Task: estimate the r²SCAN ΔSCF on r²SCAN+rVV10 geometries result for a surface Hf atom (bonded to 5 O, and to Cl of the adsorbate; 1.7 Å below the adsorbate-free surface's top heavy atom) beside reacted SiMe3Cl (split into C3H9Si (on O) and Cl (on Hf)) on clean a-HfO₂ slab (at a coverage of 0.84/nm²) (remark: its lab check passed, but had no case like this; one small patch, and a learned potential made the glass; its calibration, in a metal, may not carry over; other products may be lower; less sure for a transition metal in a compound).
Answer: Hf 4f7/2 BE (vs. E_vac of the adsorbate-free surface, one-point calibration to experiment) 22.03 eV